According to rev-vdW-DF2, an ordered monolayer of the thiol C12H23F3S (R-SH → RS* + H*, R = 12,12,12-trifluorododecyl, H* on a surface anion) on pristine m-WO₃(001) (3.69 × 10¹⁴ molecules/cm², 2 per cell) (remark: this kind of calculation missed its lab check; such tilts were far too large; protons moved, so the layer isn't quite the equation's product) has an average chain tilt angle with respect to the surface normal of 47 deg.

At the rev-vdW-DF2 level, an ordered monolayer of the phosphonic acid C8H19O3P (R-PO(OH)2 → RPO3H* + ½ H2, R = octyl) on adsorbate-free Ta(110) surface (5.21 × 10¹⁴ molecules/cm², 2 per cell) (remark: this kind of calculation missed its lab check; such tilts were far too large) shows an average chain tilt angle with respect to the surface normal of 24 deg.

According to rev-vdW-DF2, an ordered monolayer of the phosphonic acid C12H24F3O3P (R-PO(OH)2 → RPO3H* + ½ H2, R = 12,12,12-trifluorododecyl) on bare W(110) (4.04 molecules per nm², 2 per cell) (remark: this kind of calculation missed its lab check; such tilts were far too large) has an average chain tilt angle with respect to the surface normal of 41.5 deg.

According to rev-vdW-DF2, an ordered monolayer of the aminosilane C10H17NSi (O-H* + R-SiMe2(NMe2) → O-SiMe2R* + HNMe2, R = phenyl) on silanol-terminated alpha-quartz SiO₂(0001) (9.7 OH nm⁻², all geminal) (3.25 × 10¹⁴ molecules/cm², 2 per cell) (remark: this kind of calculation missed its lab check; such tilts were far too large; includes a rearrangement of the surface) has an average chain tilt angle with respect to the surface normal of 28.5 deg.

According to rev-vdW-DF2, an ordered monolayer of the thiol C11H22S (R-SH → RS* + H*, R = undec-10-enyl, H* on a surface anion) on pristine α-Al₂O₃(0001) (3.41 × 10¹⁴ molecules/cm², 2 per cell) (remark: this kind of calculation missed its lab check; such tilts were far too large) has an average chain tilt angle with respect to the surface normal of 52.5 deg.